## a-InGaZnO4 cooled at a rate of 3 × 10¹² K/s, Zn atom (bonded to 4 O at 1.87 to 2.04 Å), defect-free, melt-quenched sample 3
HSE06 on r2SCAN geometries results
remark: such values missed their lab check; a learned potential made the glass
quadrupole coupling C_Q of ⁶⁷Zn: -27.3 MHz